Calculated properties

Task: estimate the PBEsol result for Ru2NiAl3(110) surface (No. 123) (8.4 Å film).
Answer: vacuum work function 4.90 eV

Task: estimate the HISS result for Pd5Se(010) surface (No. 12) (10.8 Å film).
Answer: vacuum work function 5.18 eV

Q: What does r2SCAN give for the (101) surface of SrNi2Ge2 (I4/mmm) (7.6 Å film)?
A: The vacuum work function is 4.25 eV.

Task: estimate the HSEsol result for a (110) surface slab of RuCo2Al (about 8 Å thick, with Pt for the outermost Al) (remark: doubtful).
Answer: vacuum work function 5.03 eV

Task: estimate the PBEsol result for ordered Ba0.5Ca0.5As(11-20) surface (No. 187) (7.1 Å film) (remark: doubtful).
Answer: vacuum work function 2.65 eV

Task: estimate the r2SCAN result for the (100) surface of Co2Pd2Ni3 (Imm2) (5.1 Å film).
Answer: vacuum work function 4.33 eV

Task: estimate the PBEsol result for TlFeSe2(100) surface (No. 12) (10.3 Å film) (remark: not the ground state; doubtful).
Answer: vacuum work function 4.02 eV

Task: estimate the r2SCAN result for CoPt2Pd(110) surface (No. 123) (3.8 Å film).
Answer: vacuum work function 5.26 eV

Q: What does r2SCAN give for L21 TiPd2In(110) surface (9.0 Å film)?
A: The vacuum work function is 4.24 eV.

Q: What does HSE12+SOC give for Sr2In3Bi2(100) surface (No. 12) (11.2 Å film)?
A: The vacuum work function is 3.60 eV.

Task: estimate the optB88-vdW result for TiCo(100) surface (No. 62) (7.8 Å film).
Answer: vacuum work function 3.05 eV

Q: What does HSE06 give for the (010) surface of Ti2HfMoC4 (C2/m) (4.6 Å film)?
A: The vacuum work function is 3.98 eV.

Q: What does HSE03 give for a (0001) surface slab of CoCu4 (about 10 Å thick ({111} on the underlying cubic axes))?
A: The vacuum work function is 4.70 eV.

Task: estimate the HSE06 result for Cr4Al(110) surface (No. 87) (13.6 Å film).
Answer: vacuum work function 3.98 eV

Q: What does r2SCAN give for HfZr2CN2(110) surface (No. 139) (9.1 Å film)?
A: The vacuum work function is 2.37 eV.

Task: estimate the LDA result for Au2Sn(101) surface (No. 139) (13.6 Å film).
Answer: vacuum work function 4.55 eV

Task: estimate the PBEsol+U+SOC result for ErAgTe2(100) surface (No. 113) (3.5 Å film).
Answer: vacuum work function 4.98 eV

Q: What does optB88-vdW give for HfZrCu3(010) surface (No. 63) (12.6 Å film)?
A: The vacuum work function is 3.61 eV.

Q: What does r2SCAN give for Mo3N2(10-11) surface (No. 166) (7.3 Å film)?
A: The vacuum work function is 4.54 eV.

Q: What does LDA give for the (10-11) surface of AlB2-type MgB2 (P6/mmm) (8.5 Å film)?
A: The vacuum work function is 3.83 eV.

Task: estimate the PBEsol result for TiAu2Al(110) surface (No. 123) (4.3 Å film).
Answer: vacuum work function 4.46 eV

Task: estimate the r2SCAN result for Ba2SrMg(110) surface (No. 123) (9.2 Å film).
Answer: vacuum work function 2.52 eV

Task: estimate the HSE06 result for VRh2Pt(100) surface (No. 40) (6.5 Å film).
Answer: vacuum work function 5.19 eV

Q: What does r2SCAN give for RuCu(11-20) surface (No. 187) (5.2 Å film)?
A: The vacuum work function is 4.36 eV.

Task: estimate the BEEF-vdW result for the (010) surface of Ta5Pd (Cmmm) (20.2 Å film).
Answer: vacuum work function 4.88 eV

Q: What does MS1 give for LaAuSi(11-20) surface (No. 187) (8.6 Å film)?
A: The vacuum work function is 3.48 eV.

Q: What does OFR2 give for V2MoSi(110) surface (No. 40) (9.6 Å film)?
A: The vacuum work function is 4.06 eV.

Q: What does r²SCAN+rVV10 give for the (001) surface of Ag2Zn8Ga (C2/m) (19.0 Å film)?
A: The vacuum work function is 4.26 eV.

Q: What does MS1 give for AgCrTe2(10-10) surface (No. 166) (3.4 Å film)?
A: The vacuum work function is 5.02 eV.

Task: estimate the rMS-RPBEl result for RuRh4Pt4(100) surface (No. 139) (16.3 Å film).
Answer: vacuum work function 4.62 eV

Q: What does HISS give for Zr6PdSe2(10-10) surface (No. 189) (12.9 Å film)?
A: The vacuum work function is 3.73 eV.

Q: What does HSE06 give for YHfN2(11-20) surface (No. 166) (8.2 Å film)?
A: The vacuum work function is 2.77 eV.